Simulation summary

HSE06 run on monoclinic ZrO2, nickel on the zirconium site (Ni_Zr), charge -2, spin 1, about C1 symmetry, nucleus: O with 2 Zr at 2.00 to 2.03 Å and 1 Ni at 2.04 Å, 2.04 Å from the atom with the most spin finished: ¹⁷O A-tensor eigenvalue of smallest magnitude = -14.1 MHz, principal component of A(¹⁷O) with the second-largest magnitude = -14.5 MHz, ¹⁷O HFC principal value A_ii (greatest in magnitude) = -30.6 MHz, core-polarization contribution to the ¹⁷O isotropic hyperfine coupling constant = 3.66 MHz
HSE06 run on HfZrO4 in Pc, Sc on Hf's site, polar orthorhombic phase, Hf and Zr in alternate (001) planes, charge 0, spin 1/2, about C1 symmetry, nucleus: O with 1 Sc at 2.16 Å, 1 Hf at 2.25 Å and 1 Zr at 2.27 Å, with the most spin (remark: a lower, rearranged state exists) finished: ¹⁷O A-tensor eigenvalue of smallest magnitude = 75.1 MHz, principal component of A(¹⁷O) with the second-largest magnitude = 76.2 MHz, ¹⁷O HFC principal value A_ii (greatest in magnitude) = -292 MHz, core-polarization contribution to the ¹⁷O isotropic hyperfine coupling constant = 105 MHz